Computed values

| Compound | Space group | System | Method | Remark | ⁴⁷Ti anisotropic hyperfine coupling b (A∥ = a + 2b) [MHz] |
|---|---|---|---|---|---|
| wurtzite AlN | P63mc | Ti on Al's site next to Y on Al's site, charge 0, spin 1/2, about Cs symmetry, nucleus: Ti with 4 N at 1.96 to 2.05 Å, part of the defect and with the most spin | r²SCAN on HSE06 geometries | transition-metal guests' couplings missed their lab check; the orbital term is left out, and may be large; in a test radical the isotropic part was over 25% off the all-electron value | 11.7 |
| ordered Hf0.5Zr0.5O2 | Pc | complex formed by substitutional Al on the Zr site and substitutional Ti on the Hf site, polar orthorhombic phase, Hf and Zr in alternate (001) planes, charge -2, spin 1/2, about C1 symmetry, nucleus: Ti with 6 O at 2.02 to 2.20 Å, part of the defect and with the most spin | PBEsol on HSE06 geometries | transition-metal guests' couplings missed their lab check; the orbital term is left out, and may be large | 14.5 |
| B1 MgO | - | complex formed by substitutional B on the Mg site and substitutional Ti on the Mg site, charge +2, spin 1/2, about C1 symmetry, nucleus: Ti with 6 O at 1.97 to 2.15 Å, part of the defect and with the most spin | HSE06 | transition-metal guests' couplings missed their lab check; the orbital term is left out, and may be large | 17.6 |
| HfO2 | Pca21 | Ti on Hf's site, charge -2, spin 1, about C1 symmetry, nucleus: Ti with 7 O at 2.15 to 2.40 Å, part of the defect and with the most spin | r²SCAN on HSE06 geometries | transition-metal guests' couplings missed their lab check; the electron may be partly the host's own; the orbital term is left out, and may be large; in a test radical the isotropic part was over 25% off the all-electron value | -1.67 |
| hafnon (HfSiO4) | - | complex formed by substitutional Ti on the Hf site and an O vacancy, charge -1, spin 1/2, about Cs symmetry, nucleus: Ti with 7 O at 2.11 to 2.27 Å, part of the defect and with the most spin | DD-PBE0 on HSE06 geometries | transition-metal guests' couplings missed their lab check; the orbital term is left out, and may be large | 18.7 |
| monoclinic Ga2O3 | - | complex formed by substitutional C on the O site and substitutional Ti on the Ga site, charge 0, spin 1/2, on the Ga site with 6 O at a mean 2.00 Å and the O site with 3 Ga at a mean 1.87 Å, about Cs symmetry, nucleus: Ti with 1 C at 1.91 Å and 5 O at 1.92 to 2.15 Å, part of the defect, 1.91 Å from the atom with the most spin | PBEsol on HSE06 geometries | transition-metal guests' couplings missed their lab check; this charge is never the stable one; the orbital term is left out, and may be large | 3.02 |
| rutile TiO2 | - | complex formed by substitutional Al on the Ti site and substitutional F on the O site, charge -1, spin 1/2, about C1 symmetry, nucleus: Ti with 6 O at 1.98 to 2.04 Å, with the most spin | r²SCAN on HSE06 geometries | hardly checked against measurements for such a metal; the orbital term is left out, and may be large; in a test radical the isotropic part was over 25% off the all-electron value | 8.39 |
| beta-Si3N4 | P63/m | Si on N's site next to Ti on Si's site, charge +3, spin 1, on the N site with 3 Si at a mean 1.74 Å, about Cs symmetry, nucleus: Ti with 6 N at 2.47 to 2.61 Å and 3 Si at 2.71 to 2.80 Å, part of the defect and with the most spin | r²SCAN on HSE06 geometries | transition-metal guests' couplings missed their lab check; the orbital term is left out, and may be large; in a test radical the isotropic part was over 25% off the all-electron value | -3.71 |